DFT results

Calculations on the reaction Rh(EtCp)(cod)* → Rh(EtCp)* + cod* on Rh(111) precovered with 7.6 O per nm² (1.57 nm² cell, cod: 1,5-cyclooctadiene) with r2SCAN+rVV10//rev-vdW-DF2 (remark: the same calculation in rev-vdW-DF2 missed its lab check on clean surfaces' barriers; includes a transfer of charge that depends on the cell, and is probably overstated; the layer has a lower arrangement that the search missed; the search may have missed a lower arrangement of the layer; the path may rise further; only an estimate, as no saddle converged; the slab's lower magnetic state isn't used) yield a forward barrier Ea,fwd, referenced to the adsorbed reactant of 1.34 eV. With RPBE//rev-vdW-DF2, we obtain for the reaction Ni(dmap)2* → Ni(CH3N(CH3)CH2C(CH3)O)(dmap)* + H* on Ni/Si-terminated NiSi(010) (axes b < a < c) (dmap: 1-dimethylamino-2-propoxide) (remark: a much lower path may exist; may include a sideways shift of the top layer, which this method favours) a forward barrier Ea,fwd, referenced to the adsorbed reactant of 1.32 eV and a TS energy vs. gas-phase reactant of -0.26 eV. With rev-vdW-DF2, we obtain for CH2C(C)CH* dissociation into CH2CC* and CH* on the Al/Ru-terminated RuAl(110) surface (remark: this method missed its lab check) a forward barrier Ea,fwd, referenced to the adsorbed reactant of 0.44 eV. With rev-vdW-DF2, we obtain for the elementary step CH3CH2OH* ⟶ CH3CHOH* + H* on a Ru(0001) surface precovered with hexafluoroacetylacetonate at 1.3 nm⁻² (1.59 nm² cell, hfac: hexafluoroacetylacetonate) (remark: this method missed its lab check on clean surfaces' barriers) a forward barrier Ea,fwd, referenced to the adsorbed reactant of 0.85 eV and a reverse activation barrier from the separately adsorbed products of 0.78 eV. Calculations on the reaction AlH3(N(CH3)3)* → AlH2(N(CH3)3)* + H* on Al/Cu-terminated η2-CuAl(001) (axes b < c < a) with r2SCAN+rVV10//rev-vdW-DF2 (remark: the same calculation in rev-vdW-DF2 missed its lab check) yield a forward barrier Ea,fwd, referenced to the adsorbed reactant of 0.73 eV and a TS energy vs. gas-phase reactant of -1.75 eV. With RPBE//rev-vdW-DF2, we obtain for the surface reaction CHCH(CH)O_ads → CHCHO_ads + CH_ads over Ir(100) a forward barrier Ea,fwd, referenced to the adsorbed reactant of 0.55 eV. Calculations on the reaction Ti(CH3)Cl3* → Ti(CH2)Cl3* + H* on Al-terminated γ-TiAl(110) precovered with 8.8 Cl per nm² (simulation cell of 1.37 nm² in the surface plane) with rev-vdW-DF2 (remark: this method missed its lab check on clean surfaces' barriers; the surface itself rearranges; the layer rearranges into a lower form than its reference; an adsorbed state may be short-lived; the layer has a lower arrangement that the search missed; counts from the reactant's rearranged layer; the search may have missed a lower arrangement of the layer; may include a further rebuilding of the surface; the layer is metastable) yield a forward barrier Ea,fwd, referenced to the adsorbed reactant of 1.31 eV. Calculations on the reaction Si2Cl6* → SiCl2SiCl3* + Cl* on Si-terminated CoSi2(111) precovered with 3.6 CO per nm² (1.12 nm² cell) with rev-vdW-DF2 (remark: this method missed its lab check on clean surfaces' barriers) yield a forward barrier Ea,fwd, referenced to the adsorbed reactant of 1.26 eV, a TS energy vs. gas-phase reactant of 0.65 eV and a ΔΔE_TS (covered − clean, each vs. gas phase) of 0.30 eV. Calculations on the splitting of surface-bound SiHCl3 into adsorbed SiHCl2 and one chlorine adatom on the silicon-terminated (10-12) face of NbSi2 precovered with 6.5 bromine atoms per square nanometer (simulation cell of 1.53 nm² in the surface plane) with rev-vdW-DF2 (remark: this method missed its lab check on clean surfaces' barriers; the surface itself rearranges; the layer rearranges into a higher form than its reference, and a lower one may exist) yield a forward barrier Ea,fwd, referenced to the adsorbed reactant of 2.79 eV, a reverse activation barrier from the separately adsorbed products of 2.10 eV and a TS energy vs. gas-phase reactant of 2.46 eV. With rev-vdW-DF2, we obtain for the splitting of surface-bound H2O into surface-bound OH and one H adatom on Mo(110) with C6H5C2H5 preadsorbed at an areal density of 1.7 nm⁻² (1.75 nm² cell, PhEt: ethylbenzene) (remark: this method missed its lab check on clean surfaces' barriers; the search may have missed a lower arrangement of the layer) a forward barrier Ea,fwd, referenced to the adsorbed reactant of 0.48 eV and a reverse activation barrier from the separately adsorbed products of 1.85 eV. Calculations on cyclo[CH(SiCl2)CHCHCHCH]* ⟶ (Cp)* + SiCl2* on Ti5Si3(0001) with mixed Si/Ti termination with optB88-vdW//rev-vdW-DF2 (remark: the same calculation in rev-vdW-DF2 missed its lab check; the program warned about an electronic state; the saddle has no imaginary mode on a rigid slab; the barrier may be too low, as DFT didn't follow the whole path) yield a forward barrier Ea,fwd, referenced to the adsorbed reactant of 0.11 eV. Calculations on the reaction Ti(N(CH3)2)2(HCl)N* → Ti(N(CH3)2)2N* + HCl* on N/Ti-terminated TiN(100) with RPBE//rev-vdW-DF2 (remark: only an estimate, as no saddle converged; a reactant or product has no intact minimum) yield a forward barrier Ea,fwd, referenced to the adsorbed reactant of 0.54 eV. Calculations on the reaction HfCp(NH)Cl* → HfCpNCl* + H* on Hf/N-terminated HfN(100) with optB88-vdW//rev-vdW-DF2 (remark: the same calculation in rev-vdW-DF2 missed its lab check; the barrier may be too low, as DFT didn't follow the whole path) yield a forward barrier Ea,fwd, referenced to the adsorbed reactant of 1.51 eV. With rev-vdW-DF2, we obtain for CoCl2* → CoCl* + Cl* on Co-precovered Al/Co-terminated CoAl(110) (17.6 Co/nm²) (simulation cell of 0.91 nm² in the surface plane) (remark: this method missed its lab check on clean surfaces' barriers; it may split as it lands; the barrier may be too high, as the path starts above the reactants' lowest state) a forward barrier Ea,fwd, referenced to the adsorbed reactant of 0.33 eV. With optB88-vdW//rev-vdW-DF2, we obtain for HN(CH3)2* → N(CH3)2* + H*, Al/Cu-terminated θ-CuAl2(101) (remark: the same calculation in rev-vdW-DF2 missed its lab check) a forward barrier Ea,fwd, referenced to the adsorbed reactant of 1.07 eV and a TS energy vs. gas-phase reactant of -0.09 eV. Calculations on the reaction SiH3N(CH3)2* → SiH2N(CH3)2* + H* on Si-terminated C54-TiSi2(111) precovered with 8.8 CH3 per nm² (1.36 nm² cell) with optB88-vdW//rev-vdW-DF2 (remark: the same calculation in rev-vdW-DF2 missed its lab check on clean surfaces' barriers; the surface itself rearranges; an adsorbed state may be short-lived; it may split as it lands; the barrier may be far too high, as the path may not begin at the reactant's lowest pose; the layer rearranges into a higher form than its reference, and a lower one may exist; may include a further rebuilding of the surface) yield a forward barrier Ea,fwd, referenced to the adsorbed reactant of 1.30 eV. Calculations on SiH3N(CH3)2* dissociation to SiH2N(CH3)2* + H* over Si-precovered, Si-terminated tetragonal WSi2(112) (14.5 adatoms/nm²) (simulation cell of 1.24 nm² in the surface plane) with optB88-vdW//rev-vdW-DF2 (remark: the same calculation in rev-vdW-DF2 missed its lab check on clean surfaces' barriers; the search may have missed a lower arrangement of the layer) yield a forward barrier Ea,fwd, referenced to the adsorbed reactant of 0.80 eV and a TS energy vs. gas-phase reactant of -0.41 eV. With rev-vdW-DF2, we obtain for the reaction CHCCHCHCC* → CCHCHCC* + CH* on Al-terminated D0₂₃-ZrAl3(110) (remark: this method missed its lab check) a forward barrier Ea,fwd, referenced to the adsorbed reactant of 1.09 eV. With r2SCAN+rVV10//rev-vdW-DF2, we obtain for the reaction Al(iPr-amd)Cl* → Al(iPr-amd)* + Cl* on Al-terminated NiAl(100) (iPr-amd: N,N'-diisopropylacetamidinate) (remark: the same calculation in rev-vdW-DF2 missed its lab check) a forward barrier Ea,fwd, referenced to the adsorbed reactant of 0.82 eV. Calculations on the reaction AlH2(acac)* → AlH2* + acac* on Al-terminated Ni2Al3(10-11) (acac: acetylacetonate) with r2SCAN+rVV10//rev-vdW-DF2 (remark: the same calculation in rev-vdW-DF2 missed its lab check; a bond is so stretched that an adsorbate may be little more than its pieces; the saddle has no imaginary mode on a rigid slab; the barrier may be far too high, as the path may not begin at the reactant's lowest pose) yield a forward barrier Ea,fwd, referenced to the adsorbed reactant of 0.98 eV. Calculations on the reaction SiH3CH3* → CH3* + SiH3* on Si-terminated tetragonal MoSi2(112) precovered with 3.6 (Cp) per nm² (simulation cell of 1.65 nm² in the surface plane) with optB88-vdW//rev-vdW-DF2 (remark: the same calculation in rev-vdW-DF2 missed its lab check on clean surfaces' barriers; the barrier may be too high, as the path starts above the reactants' lowest state; the layer rearranges into a higher form than its reference, and a lower one may exist; the search may have missed a lower arrangement of the layer) yield a forward barrier Ea,fwd, referenced to the adsorbed reactant of 2.70 eV and a TS energy vs. gas-phase reactant of 2.29 eV. With r2SCAN+rVV10//rev-vdW-DF2, we obtain for the reaction MoO2Br2* → MoOBr2* + O* on Si-terminated Mo3Si(110) precovered with 5.9 I per nm² (1.35 nm² cell) (remark: the same calculation in rev-vdW-DF2 missed its lab check on clean surfaces' barriers; the layer rearranges into a higher form than its reference, and a lower one may exist) a forward barrier Ea,fwd, referenced to the adsorbed reactant of 0.42 eV, a TS energy vs. gas-phase reactant of -0.48 eV and a ΔΔE_TS (covered − clean, each vs. gas phase) of 2.32 eV.